Calculated properties

Crystal & Method & Remark & Al-C distance in the transition state (breaking bond) [Å] & Magnitude of the transition state's imaginary frequency (rigid slab) [cm-1] & Net Bader charge on the adsorbate in the transition state [e] & Zero-point correction to the forward barrier [eV] \\
\hline
reaction Al(CH$_{3}$CH(CH$_{2}$)CH$_{3}$)2(EtCp)* → Al(CH$_{3}$CH(CH$_{2}$)CH$_{3}$)2* + (EtCp)* on Al-terminated NiAl(100) & rev-vdW-DF2 & the path may not begin at the reactant's pose; further bonds break past the saddle & 2.50 & 335 & -2.98 & -0.02 \\
surface step Al(CH$_{3}$)ClI* → AlClI* + CH$_{3}$* on aluminum/copper-terminated θ-CuAl$_{2}$(101) & rev-vdW-DF2 & - & 2.04 & 61 & -0.14 & -0.02 \\
the reaction Al(C2H5)(Cp)* → Al(Cp)* + C2H5* on Al/Ru-terminated RuAl(110) & rev-vdW-DF2 & - & 2.50 & 115 & 0.15 & -0.03 \\